DFT results

Task: estimate the B3LYP+SOC result for barium aluminum molybdenum oxide (Ba₃Al₂MoO₉) (P3̄m1, No. 164).
Answer: wavenumber of the lowest-lying optical phonon at the Brillouin zone centre (negative if imaginary) -102.2 cm⁻¹

Task: estimate the r2SCAN result for H₄NF (P4̄3m, No. 215) (under +3% shear between [110] and [001]).
Answer: wavenumber of the lowest-lying optical phonon at the Brillouin zone centre (negative if imaginary) 224.8 cm⁻¹

Q: What does r2SCAN give for potassium gold sulfide (KAuS) (Cmcm, No. 63)?
A: The wavenumber of the lowest-lying optical phonon at the Brillouin zone centre (negative if imaginary) is 45.76 cm⁻¹.

Task: estimate the PBEsol result for Cd₂SnS₂Te (P3m1, No. 156) (same cell size and shape as Cd₂ZnS₂Te).
Answer: wavenumber of the lowest-lying optical phonon at the Brillouin zone centre (negative if imaginary) -45.25 cm⁻¹